DFT results

We ran transition-state theory on optB88-vdW//r2SCAN+rVV10 on the reaction Ru(dmbd)(CO)3 → Ru(dmbd)(CO)2* + CO* (Ru(dmbd)(CO)3 = tricarbonyl(2,3-dimethylbutadiene)ruthenium) at a full inhibitor layer of butylphosphonic acid (bound by BuPO3H2 → PC4H10O3* + ½ H2; 5.7 per nm²), less one molecule per cell, on clean Ru(0001) (A = 1.57 nm², P = 10 Pa) (remark: not checked against measurements; from a constrained structure, not a true saddle; the final products' energy is unknown; the reference layer relaxed to a lower form; the top may be a constrained point on the way into the layer; with estimated vibrations) and found that its log10 of the net rate per site in s⁻¹ at 150 °C, for this reaction in the absence of competing ones is -31.4, its log10 of the net rate per site in s⁻¹ at 250 °C, for this reaction in the absence of competing ones is -25.9 and its log10 of the net rate per site in s⁻¹ at 350 °C, for this reaction in the absence of competing ones is -22.1.
When the reaction [C2H5O]* + Ru(tmm)(CO)3 → [C2H5O]Ru(tmm)(CO)2* + CO (Ru(tmm)(CO)3 = tricarbonyl(trimethylenemethane)ruthenium) at a full inhibitor layer of ethanol (bound by EtOH + OH* → C2H5O* + H2O; 5.4 per nm²) on amorphous Al2O3 with 7.2×10¹⁴ OH/cm² (A = 1.11 nm², P = 10 Pa) is calculated with transition-state theory on rev-vdW-DF2//r2SCAN+rVV10 (remark: not checked against measurements; one patch of a glass that a learned potential made; the slab has a lower form; with estimated vibrations), the log10 of the net rate per site in s⁻¹ at 150 °C, for this reaction in the absence of competing ones is -22.2, the log10 of the net rate per site in s⁻¹ at 250 °C, for this reaction in the absence of competing ones is -18.3 and the log10 of the net rate per site in s⁻¹ at 350 °C, for this reaction in the absence of competing ones is -15.6.
We ran transition-state theory on r2SCAN+rVV10 on the reaction HfCl4 → HfCl3* + Cl* at a full inhibitor layer of acetylacetone (enol) (bound by Hacac → C5H7O2* + ½ H2; 2.4 per nm²) on bare Pt(111) (1.67 nm² cell, gas at 10 Pa) (remark: not checked against measurements; the product can fall back, so it assumes a further step that takes 1 s; with estimated vibrations) and found that its log10 of the net rate per site in s⁻¹ at 150 °C, for this reaction in the absence of competing ones is -6.7, its log10 of the net rate per site in s⁻¹ at 250 °C, for this reaction in the absence of competing ones is -7.3 and its log10 of the net rate per site in s⁻¹ at 350 °C, for this reaction in the absence of competing ones is -8.1.
When the reaction MoO2Br* + H2 → MoHOBr(OH)* on methyl-functionalized amorphous SiO2 representing SiOCH (Si-CH3 density 2.8 nm⁻², OH density 1.4 nm⁻²) after the surface reaction O-H* + MoO2Br2 → O-MoO2Br* + HBr (A = 1.45 nm², P = 10 Pa) is calculated with transition-state theory on optB88-vdW//r2SCAN+rVV10 (remark: not checked against measurements; one patch of a glass that a learned potential made; the product can fall back, so it assumes a further step that takes 1 s; the slab may have a lower form; with estimated vibrations), the log10 of the net rate per site in s⁻¹ at 150 °C, for this reaction in the absence of competing ones is -19.7, the log10 of the net rate per site in s⁻¹ at 250 °C, for this reaction in the absence of competing ones is -18.1, the log10 of the net rate per site in s⁻¹ at 350 °C, for this reaction in the absence of competing ones is -17.1 and the log10 of the net rate per site in s⁻¹ at 450 °C, for this reaction in the absence of competing ones is -16.3.